Task: estimate the HSE06 result for S on O's site next to interstitial Na in α-quartz SiO2 [P3221] (in its lowest form at each charge) (remark: the supercell may bias an open shell's anisotropy; not checked against measurements).
Answer: dE_f/dε for biaxial strain in the (001) plane, tension positive, q = 0 -155 meV/%, strain derivative of the defect formation energy for uniaxial stress along [100] (tensile strain positive), charge state 0, minimum over defect orientations -125 meV/% and dE_f/dε for uniaxial stress ∥ [100] (ε > 0 in tension, q = 0, max. over orientations) -39 meV/%

Task: estimate the rev-vdW-DF2//r2SCAN+rVV10 result for the reaction Cl(g) → Cl(surface) on Cl-adsorbed Rh(111) (θ = 16.1 Cl/nm², initially adsorbate-free surface) (surface unit cell of 0.75 nm²) (remark: r2SCAN+rVV10 missed its lab check; a rebuilt layer, which a real surface needn't reach; r2SCAN+rVV10's magnetism here may be an artefact).
Answer: integral reaction energy at this coverage, averaged from zero coverage -2.61 eV

Task: estimate the DD-r2SCAN result for Hg on Ge's site in rutile GeO2 [P42/mnm] (in its lowest form at each charge) (remark: the supercell may bias an open shell's anisotropy; not checked against measurements).
Answer: dE_f/dε for biaxial strain in the (001) plane, tension positive, q = 0 -180 meV/% and strain derivative of the defect formation energy under uniaxial tension along [100], charge state 0 -47 meV/%

Task: estimate the DD-PBE0 on HSE06 geometries result for the (Sc_{Hf} + V_{O}) complex in HfZrO₄ [Pc, no. 7] (polar orthorhombic phase, Hf and Zr in alternate (001) planes, charge 0, spin 1/2, on the O site with 2 Hf and 1 Zr at a mean 2.11 Å, about C1 symmetry, nucleus: Zr with 6 O at 2.02 to 2.22 Å, with the most spin) (remark: the isotropic part lacks core polarization).
Answer: ⁹¹Zr dipolar hyperfine term T (A∥ = a_iso + 2T) -10.9 MHz

Task: estimate the r2SCAN result for the point defect Ir_{B} in zinc-blende BN.
Answer: Bader charge on Ir for defect charge state q = +2 1.39 e, Bader charge on Ir for defect charge state q = +1 1.20 e, Bader charge on Ir for defect charge state q = 0 0.98 e, Bader charge on Ir for defect charge state q = -1 0.72 e and Bader charge on Ir for defect charge state q = -2 0.44 e

Q: What does r2SCAN ΔSCF give for an O atom (neighbours Ga at 1.89 Å (which has 5 O), Ga at 2.00 Å (5 O), In at 2.18 Å (7 O), In at 2.29 Å (6 O)) in amorphous In-Ga oxide (In:Ga = 1:1) (defect-free, quenched sample 8) (remark: not checked against measurements; a learned potential made the glass)?
A: The oxygen 1s core-level binding energy minus its mean value in the film without defects is -0.12 eV.

Task: estimate the RPBE//rev-vdW-DF2 result for NH₃* dissociation to NH₂* + H* on CH₂CHCH₂/Ir(211) with 1.8 CH₂CHCH₂ species/nm² (1.09 nm² surface supercell) (remark: not checked against measurements).
Answer: reaction energy with each species adsorbed separately -0.66 eV

Q: What does HSE06 on r2SCAN+rVV10 geometries give for N,F-codoped tetragonal ZrO₂ (P42/nmc) with anion-site fractions of 3.12% N and 3.12% F (unstrained Zr₃₂O₆₀N₂F₂ supercell) (remark: the same calculation in r2SCAN+rVV10 missed its lab check)?
A: The energy above the polar orthorhombic phase (Pca2_1) is 37.7 meV per formula unit.

Task: estimate the r2SCAN result for an In atom (bonded to 6 O; to 5 O without the defect; 3.39 Å from the defect) at an O vacancy holding two H (charge 0; as two H on metals; the missing O was bonded to 4 In; nearest metals In at 2.2 Å, In at 2.2 Å, In at 2.2 Å, In at 2.4 Å and In at 3.7 Å) in a-In-Ga-O (cation ratio In:Ga = 3:1) (remark: such values missed their lab check, which had only other elements; a learned potential made the glass).
Answer: ¹¹⁵In quadrupolar coupling constant C_Q 296 MHz and η (EFG) 0.85

Q: What does r2SCAN+rVV10 give for the band of the symmetric Ta-Cl stretch of Cl bonded to Ru and Ta (mixed with the Ru-Cl stretch of Cl bonded to Ru and Ta; one mode per cell) at the reacting site after the step TaCl5 → TaCl4* + Cl* on pristine Ru(0001) (1.0 nm² supercell) (remark: such values missed their lab check in r2SCAN+rVV10; the product may have lower forms)?
A: The ω_harm is 302 1/cm.

Q: What does HSE06 on r2SCAN geometries give for a Ga atom (bonded to 4 O at 1.80 to 1.93 Å) in amorphous Ga-Zn oxide (Ga:Zn = 1:5) (defect-free, quenched sample 7) (remark: such values missed their lab check; a learned potential made the glass)?
A: The ⁷¹Ga QCC (C_Q) is 35.5 MHz.

Task: estimate the r2SCAN result for a Ga atom (bonded to 4 O; 2.37 Å from the defect) at interstitial H (charge +1; as a hydroxyl; nearest metals Ga at 2.4 Å, Zn at 2.6 Å, Ga at 3.2 Å, Zn at 3.4 Å and Zn at 3.6 Å) in amorphous Ga-Zn oxide (Ga:Zn = 1:1) (remark: such values missed their lab check; a learned potential made the glass; includes a lasting rearrangement of the glass).
Answer: ⁷¹Ga QCC (C_Q) 16.5 MHz and η (EFG) 0.39

Task: estimate the RPBE on r2SCAN geometries result for one impact of a neutral 25 eV He atom on pristine W(100) (0° incidence along the surface normal, b = 1.45 Å and b = 1.70 Å for two top-layer W atoms, Ts = 0 K) (remark: not checked against measurements; one trajectory, not a mean; too near zero to tell its sign).
Answer: E(relaxed slab) + E(departed species at rest) − E(initial slab) − E(free projectile) -0.10 eV

Q: What does PBEsol give for the band of the Hf-O stretch of O bonded to Hf and Mo (mixed with the skeletal bend at Mo bonded to five O; the lower in wavenumber of 2 such; 3 modes per cell) at the reacting site after the step O-MoO2Cl* + H2O → O-MoO2(OH)* + HCl (earlier: MoO2Cl2 binds at O-H and loses Cl as HCl) on hydroxylated m-HfO₂(-111) (2.3 terminal OH and 2.3 μ-OH per nm²) (1.3 nm² supercell) (remark: the product may have lower forms)?
A: The avg. bond length (stretching bonds) is 2.209 Å.

Q: What does HSE06-D3(BJ)//r2SCAN+rVV10 give for the etch step (*Si)2(*SiH)SiH + I(g) → (*Si)2(*SiH)Si• + HI(g) (I• taking H) on hydrogen-passivated Si(100)-2×1 surface with one hydrogen atom on each dimer atom (1.18 nm² supercell) (remark: not checked against measurements; its electronic state is in doubt; the gas has taken charge in one state, which semilocal DFT tends to put too low; without the halogen atom's spin-orbit coupling)?
A: The binding energy of the reactant to the surface (negative if bound) is -0.51 eV.

Task: estimate the rev-vdW-DF2 result for CH_Se in free-standing monolayer 1T-HfSe₂ (remark: depends on the cell's size; such values missed their lab check).
Answer: E(1+/0) - E_VBM -0.77 eV, donor ionization energy (1+/0) 1.34 eV and (+1/0) transition level referenced to vacuum -6.46 eV

Task: estimate the r2SCAN+rVV10 result for the band of the bend of GeH bonded to Ge and two Si (2 modes per cell) at the reacting site after the step O-H* + Hf(NMe2)4 → O-Hf(NMe2)3* + HNMe2 on Si₀.₅Ge₀.₅(100) in which the dimer Si carries OH and the dimer Ge carries H, alternating sides along the row (1.2 nm² supercell) (remark: one random arrangement of the alloy; the product may have lower forms).
Answer: position of the band's lowest-lying mode in the harmonic approximation 556 1/cm and harmonic wave number of the uppermost mode in the band 573 1/cm

Q: What does r2SCAN+rVV10 give for AlN in the flat-layer P6_3/mmc-type hexagonal structure (planarity imposed), with Mg on 8.33% and Ti on 8.33% of cation sites (wz (0001) in-plane lattice, ε∥ = +3%, 1 SQS, Al₄₀Mg₄Ti₄N₄₈)?
A: The effective coordination of N atoms is 4.3 and the mean bond distance of N to its bonded neighbours is 1.917 Å.

Q: What does HSE06 give for N-on-O substitution near the SiO₂/polar Al₀.₂₅Ga₀.₇₅N interfaces (SiO₂/Al₀.₂₅Ga₀.₇₅N interface #2 (N-polar, (000-1)), 1.2 Å on the amorphous SiO₂ side, bonded to 2 Si) (remark: one site in one model)?
A: The total spin magnetic moment (q = +3) is 0.00 μB, the shortest bond distance from the N atom, to a neighboring N, charge state +3 is 1.249 Å and the IAO charge of the N atom, charge state +3 is -0.27 e.

Q: What does RPBE//rev-vdW-DF2 give for the dissociation of adsorbed SiH₃CH₃ into adsorbed SiH₂CH₃ and adsorbed H on the Si-terminated (111) surface of CoSi₂ precovered with 3.4 ethylcyclopentadienyl (EtCp) per nm² (1.49 nm² surface supercell) (remark: the layer has a lower arrangement that the search missed; the barrier may be too high, as the path starts above the reactants' lowest state)?
A: The transition-state energy referenced to the vapor-phase reactant is 2.24 eV.

Task: estimate the HSE06 on r2SCAN geometries result for an O atom (of a hydroxyl; neighbours In at 2.19 Å (which has 6 O), In at 2.23 Å (6 O), Ga at 2.24 Å (6 O); H at 0.981 Å; 0.98 Å from the defect) at interstitial H (charge -1; as a hydroxyl; nearest metals Ga at 2.6 Å, In at 2.7 Å, In at 2.7 Å, In at 2.8 Å and Ga at 3.0 Å) in amorphous In-Ga oxide (In:Ga = 2:1) (remark: such values missed their lab check; a learned potential made the glass; it may ionize in a larger cell; metals trap two of the electrons, and in HSE06 such forms are almost never as stable as charge +1).
Answer: ¹⁷O NMR quadrupolar coupling parameter C_Q -5.74 MHz and η (EFG) 0.78

Q: What does HSE06 give for the (Hf_{Al} + Mg_{Al}) complex in θ-Al₂O₃ [C2/m, no. 12] (charge -1, spin 1/2, on the Al site with 6 O at a mean 1.93 Å and the Al site with 6 O at a mean 1.93 Å, about C1 symmetry, nucleus: Al with 6 O at 1.80 to 1.98 Å, 3.06 Å from the atom with the most spin) (remark: the isotropic part lacks core polarization)?
A: The a_iso(²⁷Al) is 65.7 MHz and the axial part b of the aluminum-27 hyperfine interaction (A∥ = A_iso + 2b) is 1.69 MHz.

Q: What does r2SCAN molecular dynamics give for the recoil ejection of F from the surface of fluorinated anatase TiO2(001), with 4.7 terminal F per nm² (F recoil perpendicular to and away from the surface, outermost site, 1 F–Ti surface bond, cell area 1.28 nm², 0 K) (remark: not checked against measurements)?
A: The residual outward Ek of escaped F (est., E_recoil = 7.188 eV) is 0.24 eV and the residual outward Ek of escaped F (est., E_recoil = 8.413 eV) is 1.73 eV.

Q: What does r2SCAN give for vacancy-assisted beryllium migration in MoP [P-6m2, no. 187] (Mo sublattice, paired with V_Mo, rich limits at the elemental references or the onset of spontaneous vacancy formation, other compounds not considered) (remark: this method missed its lab check; a structure wasn't relaxed in its final electronic state; an upper bound; diffusion in real samples may be far faster)?
A: The Q with thermal equilibrium vacancies (Mo-rich limit) is 5.97 eV and the Q with thermal equilibrium vacancies (P-rich limit) is 4.55 eV.

Q: What does ωB97X-D3(BJ) give for the gas-phase oxygen transfer Ir(Me-amd)(CO)2 + N2O → IrO(Me-amd)(CO)2 + N2 (Me-amd: N,N'-dimethylacetamidinate)?
A: The ΔSr(T = 298 K, P = 1 bar) is -1.0 J/(mol K) and the zero-point energy correction to the reaction enthalpy is -8.0 kJ mol⁻¹.

Task: estimate the PBE0-D3(BJ)/SMD//B3LYP-D4 result for the wet-etch step in which H₃PO₄ in water breaks the Al-P bond of the AlP cluster model Al(OH)₂(H₂O)-PH₂ (1 M etchant, 3 more waters treated explicitly, direct channel with no intermediate adduct, distinct from the lowest-lying path found) (remark: this method missed its lab check; the vibrations don't confirm a saddle; the metal has fewer neighbors than in many solids, so may react far more easily than its film; the metal may hold too few waters; ωB97M-V's barriers on metals are below measured ones).
Answer: free energy of activation ΔG_act (25 °C, max. rise from reactants or any prior minimum) 34.9 kJ mol⁻¹

Q: What does r2SCAN+rVV10 give for a surface O atom (bonded to 3 In, and to Zr of the adsorbate; 0.2 Å below the adsorbate-free surface's top heavy atom; one of 3 alike) beside reacted ZrCl4 (split into Cl3Zr (on In and O) and Cl (on In)) on clean bixbyite In₂O₃(111) surface (θ = 0.56 nm⁻²) (remark: other products may be lower)?
A: The smallest bonded O–In distance is 2.23 Å, the distance from O to its farthest bonded In neighbor is 2.48 Å and the oxygen–zirconium bond distance to the adsorbate is 2.04 Å.

Task: estimate the optB88-vdW//rev-vdW-DF2 result for SiBr₃N(CH₃)₂ adsorbed on the Si-terminated HfSi(210) surface (b < c < a) (remark: the same calculation in rev-vdW-DF2 missed its lab check).
Answer: ΔE_ads (negative for stable adsorption) -1.23 eV and E_form relative to CH₄, NH₃, SiH₄, HBr and H₂ gases -2.30 eV

Q: What does r2SCAN+rVV10 give for Ti4 cluster on Ag(111) (energetically preferred 3D or upright adsorption geometry)?
A: The shortest Ti-Ti internuclear distance in the cluster is 2.51 Å, the shortest distance to a surface Ag atom is 2.74 Å, the Hirshfeld-partitioned net spin moment on the supported cluster is 4.4 μB and the adhesion energy relative to the free cluster frozen in its supported geometry (positive = bound) is 6.14 eV.

Task: estimate the r2SCAN+rVV10//rev-vdW-DF2 result for the reaction Al(N(CH3)2)(C2H5)2* → Al(N(CH3)2)(C2H5)* + C2H5* on Al-terminated D023-ZrAl3(110) (remark: this method puts whole depositions too far uphill).
Answer: reaction energy with each species adsorbed separately -0.08 eV

Q: What does rev-vdW-DF2 give for the reaction SiH3Cl* → SiH3* + Cl* on Si-terminated tetragonal MoSi2(112) precovered with 16.9 F per nm² (1.24 nm² cell) (remark: this method missed its lab check on clean surfaces' barriers; the layer has a lower arrangement that the search missed; the surface itself rearranges; may include a further rebuilding of the surface)?
A: The transition-state energy referenced to the vapor-phase reactant is 2.58 eV and the difference in gas-referenced transition-state energy between the covered and clean surfaces (covered − clean) is 2.57 eV.

Q: What does r2SCAN+rVV10 give for the reaction Ge-H* + Ti(NMe2)4 → Ge-NMe2* + TiH(NMe2)3 (ligand's swap with surface hydrogen) on H-passivated Ge(100)-(2×1), each dimer atom bonded to one H (surface cell area 1.28 nm²) (remark: not checked against measurements; a lower path may exist)?
A: The ΔE‡ (from the adsorbed state) is 0.95 eV, the transition-state energy relative to the separated reactants is 0.30 eV, the reverse barrier from an intermediate is 0.19 eV and the maximum uphill energy along the full pathway through desorption, from any state to any later one is 1.50 eV.